Computed values

Compound & Space group & System & Method & Remark & Result \\
\hline
Ta$_2$WMo$_6$ & #12 & +2% strain along the [001] axis, no transverse cell relaxation & EAM (force field) & - & energy relative to the unstrained structure 7.889 meV per atom; longitudinal stress in uniaxial tension (+) or compression (−) 7.679 GPa \\
CrFe$_4$Rh & #216 & (001) biaxial strain, ε = +1.5% & DFT (LDA) & doubtful & energy relative to the unstrained structure 6.591 meV per atom; direction-averaged in-plane stress σ$_{ip}$ (positive for tension) 6.209 GPa \\
beta-brass (CuZn) & - & (111) biaxial strain, ε = -0.75% & PET-OMAD-S (machine-learned potential) & - & energy relative to the unstrained structure 1.211 meV per atom; direction-averaged in-plane stress σ$_{ip}$ (positive for tension) -2.132 GPa \\
In$_5$Te$_6$ & #12 & (010) biaxial strain, ε = -3% & PET-OMAD-S (machine-learned potential) & - & energy relative to the unstrained structure 11.39 meV per atom; direction-averaged in-plane stress σ$_{ip}$ (positive for tension) -2.099 GPa \\
V$_5$B$_6$ & #65 & (001) biaxial strain, ε = +1.2% & PET-OMAD-S (machine-learned potential) & - & energy relative to the unstrained structure 4.656 meV per atom; direction-averaged in-plane stress σ$_{ip}$ (positive for tension) 7.101 GPa \\
K$_2$ScInO$_4$ & #187 & +2% (0001) biaxial strain, out-of-plane dimension fixed & DFT-PBEsol & - & energy relative to the unstrained structure 8.709 meV per atom; direction-averaged in-plane stress σ$_{ip}$ (positive for tension) 5.093 GPa \\
Sc2Se3 & Fddd & -2% biaxial strain in the (001) plane & PET-OMAD-S (machine-learned potential) & - & energy relative to the unstrained structure 6.102 meV per atom; direction-averaged in-plane stress σ$_{ip}$ (positive for tension) -2.198 GPa \\
Pt$_3$O$_4$ (platinum(II,IV) oxide) & #223 & uniaxially strained by -1% along [001] & DFT-r2SCAN & - & energy relative to the unstrained structure 0.914 meV per atom; longitudinal stress in uniaxial tension (+) or compression (−) -2.182 GPa \\
rhombohedral LaAlO3 & R-3c & +2% biaxial strain in the (10-10) plane & DFT-r2SCAN & - & energy relative to the unstrained structure 9.195 meV per atom; direction-averaged in-plane stress σ$_{ip}$ (positive for tension) 7.438 GPa \\
Li$_2$BeSiTe$_4$ & #1 & +4.5% (001) biaxial strain, out-of-plane dimension fixed & DFT-PBEsol & - & energy relative to the unstrained structure 12.07 meV per atom; direction-averaged in-plane stress σ$_{ip}$ (positive for tension) 1.481 GPa \\
HfPt$_2$Se$_4$Te$_2$ & #8 & +2% (001) biaxial strain, out-of-plane dimension fixed & r²SCAN+D3(BJ) & - & energy relative to the unstrained structure 8.521 meV per atom; direction-averaged in-plane stress σ$_{ip}$ (positive for tension) 2.772 GPa \\
Ge2Bi2Te5 & Cm & +1.6% biaxial strain in the (100) plane, other dimensions held & DFT-r2SCAN & - & energy relative to the unstrained structure 4.152 meV per atom; direction-averaged in-plane stress σ$_{ip}$ (positive for tension) 1.264 GPa \\